Relaxed structures from a DFT study of the Ga vacancy at the Ga core of the Frank partial of vacancy type in GaAs (F-43m)

They can include metastable forms and reference structures, such as a clean host or a free molecule. Learned potentials proposed many of the starting structures, and made any amorphous part.

The defect in the dipole's cell (As308Ga307, charge -2, net moment 1 μB), relaxed in r2SCAN:
615
Lattice="21.3215 -21.2769 -1.8854 20.0624 21.2769 1.9412 0 0 16.0337" pbc="T T T"
As 23.974 -11.871 0.049
Ga 26.294 -11.031 0.027
As 26.294 -8.573 0.029
Ga 21.696 -7.753 0.049
Ga 28.54 -7.597 -0.004
As 33.067 -7.413 0.043
Ga 7.867 -6.644 0.044
As 21.697 -5.311 0.049
As 28.525 -5.197 -0.001
Ga 23.994 -4.533 0.029
As 7.913 -4.175 0.035
Ga 30.533 -3.809 -0.01
Ga 10.276 -3.617 -0.034
Ga 3.36 -2.961 0.03
As 24.039 -2.105 0.009
Ga 26.304 -1.264 0.009
As 3.503 -0.475 0.042
As 19.11 -18.34 0.091
Ga 21.496 -17.578 0.093
As 21.587 -15.115 0.072
Ga 23.946 -14.336 0.06
Ga 16.941 -14.107 0.078
As 17 -11.641 0.07
Ga 19.345 -10.95 0.064
Ga 12.428 -10.413 0.077
As 19.375 -8.5 0.061
As 12.444 -7.957 0.088
Ga 14.811 -7.392 0.058
Ga 35.279 -6.235 0.06
As 14.842 -4.96 0.06
Ga 17.187 -4.324 0.067
As 35.285 -3.715 0.057
Ga 37.646 -2.842 0.057
As 17.238 -1.905 0.092
Ga 19.555 -1.172 0.075
Ga 12.687 -0.595 0.093
As 37.718 -0.348 0.05
Ga 29.521 -1.654 0.224
Ga 14.945 2.126 0.213
As 12.59 1.742 0.862
Ga 9.477 7.59 1.802
As 27.644 -1.944 1.931
As 7.369 6.191 1.939
As 14.088 7.67 1.925
As 9.536 10.055 1.885
Ga 11.683 11.368 1.922
Ga 27.468 -14.281 2.035
As 27.481 -11.772 2.04
Ga 29.685 -10.589 2.024
As 29.752 -8.117 2.036
Ga 25.148 -7.756 2.034
Ga 31.875 -6.74 2.046
As 25.137 -5.312 2.033
Ga 27.376 -4.344 1.951
As 31.897 -4.181 2.009
As 4.504 -3.846 2.033
Ga 6.891 -3.176 2.044
As 7.162 -0.67 2.035
As 34.066 -0.27 2.048
Ga 4.816 0.312 2.026
As 23 1.172 2.046
Ga 25.323 1.923 2.036
As 4.975 2.816 2.008
As 32.152 3.453 2.04
Ga 7.385 3.61 2.012
Ga 34.53 4.016 2.029
As 25.317 4.337 2.024
As 18.535 4.526 2.044
Ga 27.676 4.874 2.042
Ga 20.827 5.297 2.026
As 34.649 6.506 2.014
As 27.732 7.321 2.011
As 20.847 7.739 1.993
Ga 30.103 7.849 2.009
Ga 23.165 8.469 1.998
Ga 16.334 8.59 1.965
As 30.124 10.307 1.998
As 23.191 10.915 1.983
As 16.309 11.034 1.95
Ga 25.533 11.59 1.989
Ga 18.616 11.867 1.965
As 25.566 14.04 1.978
As 18.641 14.324 1.956
Ga 20.982 15.102 1.967
As 21.051 17.562 1.959
As 22.684 -18.405 2.101
Ga 17.938 -17.491 2.095
As 25.126 -15.145 2.067
As 18.066 -15.012 2.081
Ga 20.426 -14.276 2.078
As 20.482 -11.812 2.068
As 13.547 -11.344 2.071
Ga 22.818 -11.041 2.056
Ga 15.897 -10.719 2.074
As 22.84 -8.584 2.051
As 15.921 -8.268 2.074
As 8.959 -7.58 2.053
Ga 18.268 -7.619 2.067
Ga 11.307 -6.972 2.062
As 18.292 -5.183 2.071
As 11.322 -4.49 2.065
Ga 20.607 -4.449 2.06
Ga 13.728 -4.114 2.065
Ga 34.094 -2.854 2.059
As 20.694 -2.014 2.068
As 13.697 -1.718 2.072
Ga 23.012 -1.257 2.062
Ga 16.072 -1.069 2.081
Ga 38.962 0.456 2.05
As 16.249 1.324 2.09
Ga 18.52 2.094 2.062
Ga 13.983 5.272 2.128
Ga 31.79 0.968 2.201
As 11.561 4.763 2.526
As 12.739 1.501 3.381
As 10.852 6.899 3.676
Ga 12.897 8.298 3.911
As 12.893 10.735 3.927
As 15.153 14.262 3.947
As 17.511 17.603 3.948
As 19.977 20.877 3.947
Ga 26.289 -11.011 4.044
As 26.294 -8.54 4.046
As 12.446 -7.946 4.044
Ga 28.52 -7.492 4.028
As 33.072 -7.43 4.043
As 28.441 -5.051 4.036
Ga 24.022 -4.512 4.048
Ga 30.639 -4.048 4.044
Ga 3.357 -2.963 4.029
Ga 26.513 -1.226 4.041
As 3.501 -0.478 4.002
Ga 1.167 0.397 3.996
Ga 35.377 0.511 4.037
As 26.451 1.149 4.047
Ga 21.869 2.009 4.048
Ga 15.032 2.123 4.025
As 8.556 2.613 4.043
As 35.625 3.044 4.035
Ga 3.755 3.652 3.994
As 28.775 3.983 4.035
As 21.918 4.446 4.035
Ga 31.134 4.475 4.04
Ga 24.231 5.171 4.038
Ga 17.428 5.349 4.046
As 31.208 6.931 4.019
Ga 33.571 7.471 4.02
As 24.277 7.606 4
As 17.437 7.784 3.989
Ga 26.621 8.25 3.987
Ga 19.736 8.583 3.998
As 26.645 10.688 3.987
As 19.751 11.033 3.976
Ga 29.017 11.236 3.999
Ga 15.135 11.784 3.954
Ga 22.078 11.79 3.984
As 22.122 14.247 3.974
Ga 24.476 14.958 3.984
Ga 17.472 15.135 3.958
Ga 19.879 18.401 3.957
As 19.113 -18.34 4.103
Ga 21.5 -17.58 4.106
As 21.589 -15.114 4.085
Ga 23.947 -14.333 4.074
Ga 16.942 -14.109 4.082
As 23.973 -11.863 4.063
As 17.003 -11.642 4.075
Ga 19.349 -10.946 4.072
Ga 12.433 -10.402 4.059
As 19.383 -8.495 4.069
Ga 21.708 -7.745 4.059
Ga 14.809 -7.373 4.083
Ga 7.864 -6.651 4.06
Ga 35.281 -6.24 4.058
As 21.721 -5.3 4.06
As 14.834 -4.936 4.092
Ga 17.183 -4.322 4.075
As 7.903 -4.182 4.064
As 35.293 -3.718 4.051
Ga 37.653 -2.841 4.065
As 24.188 -2.087 4.051
As 17.237 -1.902 4.064
Ga 19.553 -1.168 4.054
Ga 12.696 -0.786 4.13
As 37.73 -0.348 4.055
As 30.55 0.019 4.063
Ga 8.242 0.107 4.148
As 19.563 1.264 4.09
As 15.163 4.517 4.089
Ga 10.269 -3.651 4.17
Ga 11.033 3.107 4.246
Ga 28.772 1.616 4.738
As 10.344 -1.234 4.81
Ga 9.56 7.352 5.793
As 9.601 9.908 5.837
Ga 31.895 0.837 5.925
As 7.353 6.155 5.902
As 13.995 7.545 5.944
Ga 11.685 11.344 5.926
Ga 27.502 -14.302 6.047
As 27.493 -11.788 6.036
Ga 29.714 -10.634 5.954
As 29.762 -8.145 6.003
Ga 31.877 -6.747 6.038
As 4.471 -3.859 6.041
Ga 22.99 -1.268 6.036
Ga 4.67 0.334 6.028
As 22.961 1.161 6.044
Ga 25.255 1.887 6.033
As 4.956 2.82 5.998
As 32.156 3.391 6.018
Ga 7.38 3.604 6.018
Ga 34.518 4.011 6.033
As 25.35 4.32 6.022
Ga 27.698 4.985 5.99
Ga 20.811 5.286 6.04
As 34.65 6.502 6.026
As 27.72 7.399 5.997
As 20.859 7.73 5.997
Ga 30.106 7.867 6.017
Ga 16.251 8.525 5.984
Ga 23.174 8.469 6
As 30.13 10.322 6.009
As 23.192 10.912 5.988
As 16.287 10.99 5.964
Ga 25.538 11.57 5.995
Ga 18.596 11.846 5.976
As 25.566 14.025 5.99
As 18.632 14.309 5.965
Ga 20.974 15.095 5.973
As 21.047 17.558 5.964
As 22.696 -18.404 6.115
Ga 17.935 -17.49 6.103
As 25.143 -15.145 6.076
As 18.062 -15.01 6.09
Ga 20.422 -14.275 6.086
As 20.479 -11.811 6.077
As 13.535 -11.326 6.077
Ga 22.815 -11.039 6.067
Ga 15.895 -10.734 6.078
As 22.839 -8.582 6.065
As 15.922 -8.288 6.075
Ga 25.146 -7.751 6.057
As 8.972 -7.587 6.064
Ga 18.265 -7.625 6.073
Ga 11.356 -7.098 6.075
As 25.137 -5.307 6.06
As 18.288 -5.19 6.075
As 11.406 -4.671 6.081
Ga 20.603 -4.455 6.062
Ga 27.377 -4.337 6.12
As 31.897 -4.185 6.081
Ga 13.739 -4.01 6.098
Ga 6.837 -3.175 6.059
Ga 34.113 -2.88 6.05
As 20.667 -2.022 6.058
As 27.668 -1.941 6.142
As 13.846 -1.566 6.138
Ga 16.193 -1.028 6.083
As 6.92 -0.65 6.08
As 34.146 -0.305 6.054
Ga 38.971 0.455 6.063
As 16.05 1.375 6.129
Ga 18.386 2.109 6.076
As 18.507 4.537 6.069
Ga 13.889 5.093 6.076
As 12.102 3.455 6.385
Ga 28.634 1.775 7.225
As 10.369 -1.19 7.34
As 10.711 6.897 7.848
Ga 29.528 -1.668 7.894
Ga 12.826 8.237 7.936
As 12.879 10.697 7.933
Ga 26.293 -11.032 8.049
Ga 28.538 -7.601 8.041
As 33.069 -7.416 8.044
Ga 10.277 -3.618 7.982
Ga 3.36 -2.961 8.047
Ga 26.307 -1.259 8.044
Ga 8.312 0.211 7.97
Ga 1.169 0.398 8.037
As 30.579 0.489 8.009
As 26.409 1.13 8.036
As 19.568 1.26 8.048
Ga 21.873 2.007 8.046
As 8.595 2.827 8.037
As 35.621 3.047 8.04
Ga 3.775 3.652 8.005
As 28.739 4.073 7.998
As 21.927 4.444 8.036
Ga 31.125 4.449 8.005
Ga 24.236 5.175 8.008
As 31.208 6.915 8.017
Ga 33.566 7.482 8.023
As 24.274 7.608 8.009
As 17.447 7.784 7.984
Ga 26.621 8.237 8.017
Ga 19.743 8.581 7.991
As 26.644 10.678 8.006
As 19.752 11.03 7.981
Ga 29.012 11.234 8.012
Ga 15.115 11.778 7.957
Ga 22.078 11.786 7.989
As 22.114 14.241 7.98
As 15.148 14.262 7.952
Ga 24.464 14.949 7.987
Ga 17.47 15.137 7.965
As 17.514 17.606 7.959
Ga 19.886 18.405 7.967
As 20.003 20.882 7.959
As 19.109 -18.341 8.109
Ga 21.495 -17.579 8.111
As 21.586 -15.115 8.089
Ga 23.945 -14.336 8.078
Ga 16.942 -14.107 8.094
As 23.973 -11.872 8.067
As 16.999 -11.641 8.087
Ga 19.345 -10.95 8.081
Ga 12.428 -10.413 8.093
As 26.292 -8.575 8.053
As 19.375 -8.5 8.079
As 12.444 -7.958 8.104
Ga 21.697 -7.753 8.071
Ga 14.811 -7.392 8.074
Ga 7.867 -6.645 8.061
Ga 35.28 -6.237 8.066
As 21.698 -5.31 8.071
As 28.522 -5.202 8.062
As 14.842 -4.96 8.075
Ga 23.995 -4.532 8.067
Ga 17.186 -4.324 8.08
As 7.912 -4.175 8.051
Ga 30.535 -3.825 8.099
As 35.287 -3.716 8.066
Ga 37.647 -2.842 8.075
As 24.043 -2.104 8.081
As 17.238 -1.905 8.099
Ga 19.555 -1.172 8.074
Ga 12.687 -0.594 8.106
As 3.502 -0.475 8.06
As 37.723 -0.348 8.07
Ga 35.371 0.517 8.064
Ga 10.695 4.396 8.14
As 15.105 4.53 8.117
Ga 17.383 5.352 8.078
Ga 14.945 2.125 8.227
As 12.59 1.742 8.876
Ga 9.477 7.591 9.808
As 14.088 7.67 9.939
As 9.536 10.055 9.887
Ga 11.684 11.366 9.924
Ga 29.694 -10.61 10.034
As 4.505 -3.848 10.05
Ga 4.817 0.312 10.042
Ga 31.862 0.966 10.044
Ga 25.307 1.943 10.038
As 4.975 2.816 10.024
As 32.153 3.456 10.036
Ga 7.385 3.61 10.027
Ga 34.534 4.02 10.042
As 25.302 4.351 10.037
Ga 27.655 4.896 10.021
Ga 20.827 5.299 10.037
As 7.37 6.19 9.952
As 34.649 6.509 10.03
As 27.729 7.335 10.015
As 20.847 7.739 10.008
Ga 30.106 7.843 10.022
Ga 23.165 8.471 10.009
Ga 16.335 8.59 9.981
As 30.125 10.303 10.016
As 23.191 10.916 9.997
As 16.309 11.034 9.966
Ga 25.534 11.586 10
Ga 18.616 11.867 9.982
As 25.566 14.037 9.993
As 18.642 14.324 9.972
Ga 20.982 15.102 9.983
As 21.051 17.562 9.976
As 22.684 -18.407 10.118
Ga 17.936 -17.493 10.112
As 25.126 -15.148 10.084
As 18.063 -15.013 10.098
Ga 20.424 -14.278 10.095
Ga 27.47 -14.287 10.05
As 20.48 -11.814 10.085
As 27.483 -11.782 10.056
As 13.544 -11.346 10.087
Ga 22.818 -11.042 10.074
Ga 15.895 -10.722 10.09
As 22.841 -8.584 10.071
As 15.917 -8.271 10.09
As 29.772 -8.151 10.053
Ga 25.151 -7.755 10.059
As 8.959 -7.581 10.07
Ga 18.263 -7.623 10.083
Ga 11.307 -6.972 10.078
Ga 31.894 -6.755 10.062
As 25.15 -5.307 10.061
As 18.284 -5.186 10.087
As 11.321 -4.491 10.081
Ga 20.597 -4.452 10.077
Ga 27.409 -4.359 10.057
As 31.901 -4.255 10.066
Ga 13.727 -4.113 10.081
Ga 6.891 -3.176 10.061
Ga 34.065 -2.913 10.068
As 20.652 -2.015 10.084
As 27.711 -1.936 10.053
As 13.694 -1.718 10.085
Ga 22.951 -1.246 10.076
Ga 16.068 -1.069 10.09
As 7.163 -0.67 10.052
As 34.077 -0.3 10.062
Ga 38.959 0.455 10.071
As 22.987 1.181 10.06
As 16.248 1.324 10.104
Ga 18.518 2.095 10.072
As 18.535 4.526 10.058
Ga 13.983 5.272 10.144
As 11.561 4.765 10.54
As 12.739 1.502 11.398
As 10.85 6.901 11.687
Ga 12.895 8.3 11.923
As 12.889 10.737 11.937
Ga 28.518 -7.571 12.045
Ga 3.357 -2.965 12.046
Ga 29.494 -1.693 12.035
As 3.501 -0.48 12.018
Ga 1.167 0.395 12.014
Ga 15.032 2.123 12.042
Ga 3.755 3.649 12.01
As 31.209 6.918 12.035
Ga 33.57 7.469 12.037
As 24.273 7.616 12.016
As 17.437 7.784 12.006
Ga 26.617 8.257 11.999
Ga 19.736 8.582 12.015
As 26.645 10.693 12.001
As 19.75 11.032 11.993
Ga 29.019 11.235 12.015
Ga 15.133 11.784 11.968
Ga 22.078 11.789 12
As 22.122 14.246 11.991
As 15.15 14.262 11.959
Ga 24.477 14.955 12
Ga 17.47 15.134 11.974
As 17.51 17.602 11.967
Ga 19.877 18.4 11.975
As 19.975 20.877 11.966
As 19.11 -18.343 12.12
Ga 21.497 -17.584 12.123
As 21.585 -15.119 12.102
Ga 23.943 -14.342 12.091
Ga 16.94 -14.112 12.1
As 23.967 -11.876 12.079
As 16.999 -11.646 12.092
Ga 19.345 -10.951 12.089
Ga 26.282 -11.034 12.06
Ga 12.434 -10.402 12.077
As 26.286 -8.575 12.063
As 19.376 -8.501 12.086
As 12.444 -7.947 12.061
Ga 21.699 -7.754 12.076
Ga 14.807 -7.374 12.1
As 33.079 -7.448 12.062
Ga 7.864 -6.65 12.076
Ga 35.28 -6.248 12.076
As 21.703 -5.311 12.077
As 28.507 -5.179 12.054
As 14.829 -4.937 12.109
Ga 24.003 -4.536 12.065
Ga 17.177 -4.323 12.092
As 7.903 -4.182 12.081
Ga 30.551 -3.846 12.058
As 35.289 -3.726 12.069
Ga 37.645 -2.845 12.082
As 24.073 -2.105 12.068
As 17.215 -1.903 12.081
Ga 26.353 -1.257 12.063
Ga 19.521 -1.163 12.07
Ga 12.698 -0.784 12.147
As 37.716 -0.35 12.074
As 30.536 0.483 12.067
Ga 35.36 0.513 12.06
As 26.388 1.132 12.058
As 19.552 1.268 12.105
Ga 21.855 2.019 12.06
As 8.557 2.613 12.059
As 35.618 3.045 12.052
As 28.734 4.094 12.056
As 15.163 4.519 12.107
As 21.912 4.453 12.051
Ga 31.122 4.455 12.056
Ga 24.223 5.185 12.055
Ga 17.429 5.349 12.063
Ga 10.27 -3.65 12.186
Ga 8.244 0.107 12.164
Ga 11.034 3.109 12.261
As 10.346 -1.234 12.827
Ga 28.606 1.803 12.823
Ga 9.563 7.344 13.811
As 7.355 6.15 13.919
As 9.606 9.893 13.853
Ga 11.687 11.335 13.943
Ga 29.724 -10.654 13.976
As 29.782 -8.177 14.019
Ga 27.409 -4.352 14.049
Ga 4.671 0.333 14.044
Ga 25.22 1.906 14.048
As 4.957 2.818 14.014
Ga 7.381 3.602 14.035
As 25.338 4.335 14.041
Ga 27.673 5.041 14.038
As 34.646 6.501 14.044
As 27.712 7.441 14.027
As 13.99 7.55 13.961
As 20.859 7.731 14.017
Ga 30.108 7.865 14.035
Ga 16.249 8.527 14.001
Ga 23.174 8.471 14.022
As 30.132 10.321 14.025
As 23.192 10.913 14.007
As 16.282 10.991 13.981
Ga 25.538 11.569 14.014
Ga 18.593 11.845 13.993
As 25.567 14.024 14.007
As 18.629 14.309 13.982
Ga 20.972 15.093 13.99
As 21.046 17.556 13.981
As 22.696 -18.405 14.131
Ga 17.934 -17.491 14.12
As 25.143 -15.148 14.093
As 18.061 -15.011 14.107
Ga 20.421 -14.276 14.103
Ga 27.503 -14.307 14.065
As 20.479 -11.812 14.094
As 27.495 -11.798 14.053
As 13.534 -11.327 14.094
Ga 22.815 -11.04 14.083
Ga 15.893 -10.736 14.096
As 22.84 -8.582 14.08
As 15.918 -8.29 14.092
Ga 25.149 -7.75 14.065
As 8.973 -7.586 14.08
Ga 18.261 -7.628 14.09
Ga 11.356 -7.098 14.093
Ga 31.892 -6.752 14.055
As 25.151 -5.302 14.066
As 18.279 -5.194 14.092
As 11.406 -4.671 14.099
Ga 20.592 -4.458 14.079
As 31.896 -4.246 14.058
Ga 13.739 -4.01 14.117
As 4.472 -3.86 14.058
Ga 6.838 -3.175 14.076
Ga 34.079 -2.931 14.073
As 20.621 -2.024 14.074
As 27.729 -1.933 14.054
Ga 22.925 -1.258 14.054
Ga 16.191 -1.027 14.108
As 6.921 -0.65 14.096
As 34.129 -0.33 14.075
Ga 38.966 0.452 14.079
Ga 31.912 0.848 14.089
As 22.934 1.17 14.061
As 16.049 1.377 14.148
Ga 18.384 2.111 14.097
As 32.15 3.394 14.054
Ga 34.519 4.01 14.055
As 18.507 4.538 14.089
Ga 13.888 5.097 14.093
Ga 20.811 5.288 14.062
As 13.844 -1.565 14.159
As 12.101 3.459 14.401
Ga 28.609 1.791 15.299
As 10.369 -1.19 15.359
As 10.709 6.899 15.871
Ga 8.312 0.211 15.987
As 26.38 1.126 16.033
Ga 3.775 3.65 16.021
As 28.731 4.097 16.024
Ga 24.238 5.175 16.039
As 31.207 6.916 16.038
Ga 33.565 7.481 16.043
As 24.273 7.608 16.032
As 17.446 7.784 16.001
Ga 12.824 8.239 15.958
Ga 19.742 8.581 16.01
As 12.875 10.699 15.959
As 26.642 10.684 16.031
As 19.751 11.03 15.999
Ga 29.012 11.235 16.028
Ga 15.112 11.779 15.978
Ga 22.077 11.785 16.008
As 22.114 14.241 15.998
As 15.145 14.263 15.974
Ga 24.464 14.948 16.004
Ga 17.467 15.136 15.983
As 17.512 17.605 15.975
Ga 19.884 18.404 15.984
As 20 20.881 15.975
Ga 1.169 0.397 16.052
As 30.546 0.517 16.116
Ga 35.362 0.514 16.091
As 19.567 1.26 16.071
Ga 21.87 2.009 16.076
As 8.595 2.827 16.055
As 35.619 3.044 16.059
As 21.927 4.445 16.06
Ga 31.122 4.45 16.051
As 15.104 4.532 16.135
Ga 17.383 5.352 16.097
Ga 26.618 8.245 16.056
Ga 10.696 4.396 16.16
